Ba<sub>3</sub>NdO<sub>9</sub>Ru<sub>2</sub> (space group P6<sub>3</sub>/mmc, no. 194), point defect Va<sub>Ba</sub><sup>0</sup>, site 4f at 1/3 2/3 0.11, Ba-rich | DFT-r2SCAN | unrelaxed formation energy 7.78 eV | change of net moment without 4f moments 0.0 μB
GeS<sub>4</sub>Si (space group I-4, no. 82) | DFT-r2SCAN | formation energy -0.57 eV per atom
B<sub>4</sub>BaBi<sub>2</sub>O<sub>10</sub> (space group P2<sub>1</sub>/c, no. 14), point defect Si<sub>B</sub>, site 4e at 0.22 0.58 0.33, in the growth that favours it most | r2SCAN with HSE06 band edges | formation energy with Fermi level in mid gap 0.76 eV
NaCl-type MgSe, point defect Va<sub>Se</sub> | r2SCAN with HSE06 band edges (remark: further charges may be stable) | unpaired electrons (charge +2) 0.00 | unpaired electrons (charge +1) 1 | unpaired electrons (charge 0) 0.00